DFT results

[HSE06+D3(BJ)] O dangling bond on an O with a single Hf neighbor near the interface of amorphous HfO2 on single-layer WSe2, 1.3 Å into the amorphous HfO2 from interface 1 (remark: one site in one model; this method missed its lab check): CTL (+1/-1) referenced to the VBM of single-layer WSe2 = 0.15 eV, transition level below conduction band of monolayer WSe2 (+1/-1) = 1.60 eV, E(+1/-1) − EV, with EV of amorphous HfO2 = 2.51 eV, trap depth below the conduction band of amorphous HfO2, +1/-1 transition = 3.05 eV